Compound & Symmetry & System & Method & Remark & Result \\
\hline
Mo3Si & Pm-3n & dissolved Sb, rich limits set by the pure elements or spontaneous vacancies, ignoring other compounds & optB86b-vdW on r2SCAN geometries & not checked against measurements & equilibrium E$_{a}$ for interstitial diffusion from the ground-state site, Mo-rich 9.76 eV; equilibrium E$_{a}$ for interstitial diffusion from the ground-state site, Si-rich 8.54 eV \\
perovskite BaTiO3 with 2 K for Ba and 1 O vacancy in 8 formula units & - & lowest arrangement found, stress-free, space group Cm, pseudocubic axes a ≤ b ≤ c & LDA & the same calculation in PBEsol on the r2SCAN+rVV10 structure missed its lab check & optical dielectric constant along the a axis 6.14; clamped-ion permittivity along the b axis 6.14; optical dielectric constant along the c axis 5.62 \\
GaN (wurtzite), Mg content 8.33% and Si content 8.33% of cation sites & - & (0001) film, biaxial strain ε = -2%, one Ga$_{40}$Mg$_{4}$Si$_{4}$N$_{48}$ quasirandom cell, lowest-lying unconstrained +P to −P path found, 48 f.u. & HSE06 on r2SCAN+rVV10 geometries & - & theoretical E$_{gap}$ (at the transition state) 3.24 eV \\
cubic Sc2O3 & Ia-3 & P migration by the interstitial mechanism, path: the lowest for long-range travel, charge -1 & r2SCAN & a rival form or path lies close; not checked against measurements & ΔV$_{m}$ (> 0 if the migration barrier rises under compression) 2.3 Å3; minimum ∂E$_{m}$/∂ε$_{biax}$ over orientations, (001) plane, tensile strain positive -82 meV/%; highest slope of migration energy vs. tensile biaxial strain in the (001) plane among hop orientations 73 meV/%; minimum strain derivative of the migration barrier over orientations, uniaxial stress along [110] (tensile strain positive) -136 meV/%; largest (most positive) strain coefficient of the migration energy among orientations, under uniaxial tension along [110] 73 meV/% \\
amorphous phase of In-Ga-Zn-O with 3:1:2 cation stoichiometry & - & O vacancy with one H 2.7 Å away (charge 0; as H on metal; the missing O was bonded to 1 In, 1 Ga and 2 Zn; the metals nearest to the vacant site are Ga at 1.7 Å, In at 2.0 Å, Zn at 2.8 Å, Zn at 3.0 Å and Zn at 3.0 Å) & r2SCAN & not checked against measurements; a learned potential made the glass; it may ionize in a larger cell; this form is never the stable one in HSE06 & rms EPR linewidth ΔB$_{rms}$ (whole pattern, In, Ga and H hyperfine structure) 84.5 mT; rms width of the whole ESR spectrum from In, Ga and H hyperfine coupling with the dominant nucleus omitted 43.4 mT; unpaired-spin participation ratio relative to the cell size (about 170 atoms) 0.044 \\
rearranged form of amorphous Si3N4 with NH2 and NH, then modified (added HCl: 6.9 per nm²) & - & recoil ejection of SiCl2 from the surface, kick along the outward normal to the group SiCl2 as a whole, which has 2 Si-N bonds to the surface and whose Si lies 4.09 Å below the highest atom, 1.16 nm² cell at 0 K & RPBE on r2SCAN geometries & not checked against measurements; a learned potential made the glass & energy required to fully detach neutral SiCl$_{2}$ without re-optimisation of either fragment 6.88 eV \\
surface Co(CO)$_{3}$(NO) splitting into Co(CO)$_{2}$(NO) and CO, all adsorbed, on Co/Si-terminated CoSi(100) precovered with 3.4 CO per nm² & - & cell cross-section 1.17 nm^2 & harmonic transition-state theory on rev-vdW-DF2 & this method missed its lab check on clean surfaces' barriers; an adsorbed state may be short-lived; it may split as it lands; no saddle, as the path falls straight to the products; may be too fast, as any rise to the separated fragments isn't counted; further bonds break past the saddle & log10(k$_{f}$/s⁻¹) at 200 °C 11.9; log10(k$_{f}$/s⁻¹) at 300 °C 12.0; log10(k$_{f}$/s⁻¹) at 400 °C 12.1 \\
monoclinic (P21/c) HfO2 with Sr on 6.25% of the cation sites and compensating vacancies on 3.12% of the O sites & - & clamped to the polar phase's (001) plane at -2% biaxial strain, in its own lowest orientation, one quasi-random Hf30Sr2O62 cell & HSE06 on r2SCAN+rVV10 geometries & not checked against measurements & energy relative to the polar orthorhombic Pca2_1 film -12.4 meV per formula unit \\
Ag at the coincidence interface of Mo(110) with Si-terminated 3C-SiC(111) & - & one solute atom per 0.84 nm², matched at 6:5 surface cells, rotated by 19.5°, SiC strained by 2.3% and 0.2% & r2SCAN & not checked against measurements; an idealized interface, with no sites tried inside the SiC; includes a transfer of charge that parted faces wouldn't have & solute segregation energy to the free SiC fracture surface relative to a substitutional site in bulk Mo (negative if bound) -1.83 eV \\
fluorinated α-Al$_{2}$O$_{3}$(0001) with 10.2 F/nm² & - & reaction Al(CH3CN)* + 3 F* → Al vacancy + AlF3(CH3CN)(g) at a top Al atom (originally bonded to 3 F and 3 O), reconstructed surface, 1.37 nm² cell & r2SCAN+rVV10 & not checked against measurements; the surface has many rebuilt forms, and lower ones may exist & E$_{des}$(etch product) 5.37 eV \\
AlAs (F-43m) with Cd on 3.12% of the Al sites (6.8×10²⁰ cm⁻³) & - & periodic array of neutral dopants, at the undoped r2SCAN lattice, no spin-orbit coupling & TASK on r2SCAN geometries & not checked against measurements & number of valence-band holes per acceptor 1 \\
OH/anatase-TiO$_{2}$(001), clean surface & - & associative (non-dissociative) adsorption at 0.78 nm⁻² & r2SCAN+rVV10 & the real surface's reconstruction is left out; the surface is metastable, as it has a lower form; a bond of the surface opens & shortest bond from adsorbate O to surface Ti 1.74 Å; shortest O-H···O hydrogen bond length, from the adsorbate's H to the acceptor 1.50 Å; largest Δd(O-H) on adsorption 0.051 Å \\